| Formula | Space group | System | Theory | Remark | Algebraically smallest eigenvalue of Pij, the elastic dipole tensor, in the -3 charge state with EF at the valence-band edge (positive if the crystal expands) [eV] | Intermediate principal value of the elastic dipole tensor (positive = expansive) for charge state -3, Fermi level at the VBM [eV] | Largest principal elastic dipole component, q = -3, Fermi level referenced to and set at the VBM (positive sign for lattice dilation) [eV] |
|---|---|---|---|---|---|---|---|
| monoclinic hafnium dioxide | P21/c, #14 | defect pair of substitutional Sr on the Hf site and substitutional Nb on the Hf site, most stable geometry for each charge state | DFT-r2SCAN | the pair may not be bound; the supercell may bias an open shell's anisotropy; not checked against measurements | 16.1 | 20.1 | 32.1 |